[r2SCAN+rVV10] cuprous tetrachloroaluminate (CuAlCl₄) [Pbca]: self-trapped hole (STH) binding energy = 0.27 eV, ε_STH − ε_VBM = 0.62 eV
[r2SCAN+rVV10] NH₄AgAl₂(NH₃)F₈ [P1]: self-trapped hole (STH) binding energy = 1.20 eV, ε_STH − ε_VBM = 2.89 eV
[r²SCAN] SrHfO3 [Pnma]: self-trapped hole (STH) binding energy = 0.56 eV, ε_STH − ε_VBM = 1.62 eV
[r²SCAN] Cu₂MoO₄ [Fddd] (remark: no self-trapped carrier was found): self-trapped hole (STH) binding energy = 0.00 eV